DFT results

With HSE06 on r2SCAN+rVV10 geometries, we obtain for layered hexagonal (held flat) Al0.75Sc0.25N with Mg on 12.5% of the cation sites and compensating vacancies on 4.17% of the N sites (stress-free, one quasi-random Al30Sc12Mg6N46 cell) (remark: not checked against measurements) a valence-band maximum relative to that of the wurtzite phase, aligned at the anions of 0.93 eV and a lowest unoccupied level relative to that of the wurtzite phase, aligned at the anions of 0.09 eV. Calculations on the reaction O-H* + SiMe3(NMe2) → O-SiMe3* + HNMe2 (first ligand exchange) on Si(100)-(2×1) with one OH and one H per dimer, all OH on the same side of the dimer row (1.18 nm² cell) with ωB97M-V//r2SCAN+rVV10 with a CCSD(T) cluster correction (remark: not checked against measurements) yield an adsorption energy of the reactant before it reacts (negative values mean binding) of -0.79 eV, a reaction energy from separated reactants to separated products of -1.00 eV, an energy of reaction from isolated reactants to adsorbed products, before any product desorbs of -1.34 eV and an E_des of the gaseous product of 0.34 eV.